Simulation summary

Within hybrid DFT (HSE06), a slab model of the (100) surface of Ba3AuAg3 (slab thickness of about 11 Å, indexed in the ordered cell, Ag atoms nearest the surface replaced with Cd) (remark: doubtful: this k-mesh is coarse for a metal) is found to have a work function φ of 2.5 eV. The (110) surface of TaNbCo (space group Fmmm) (6.4 Å thick) was studied in HSE12, where its work function φ equals 4.2 eV. The (110) surface of HfZr3Pd2 (space group P4mm) (4.7 Å film) was studied in DFT (r2SCAN), where its work function φ equals 3.9 eV. The (11-20) surface of BaLaNi2As2 (space group P-3m1) (8.2 Å thick) was studied in HSEsol, where its work function φ equals 3.5 eV. Within DFT-PBEsol, the (010) surface of Ti2In (space group Cmcm) (14.4 Å thick) is found to have a work function φ of 4.2 eV. A 2D sheet of NbW2S5Te was studied in DFT-PBEsol (remark: doubtful), where its work function φ equals 5.2 eV. A 2D sheet of antimony monophosphide (space group R3m) (3-layer stack) was studied in DFT (LDA) (remark: doubtful), where its work function φ equals 4.1 eV. Within HSEsol, a 2D sheet of HfZrNbS6 (space group P312) (2-layer stack) is found to have a work function φ of 5.5 eV.